Calculations on tetragonal perovskite SrSnO3 with DFT (r2SCAN) yield a net magnetic moment of 0.00 μB per atom.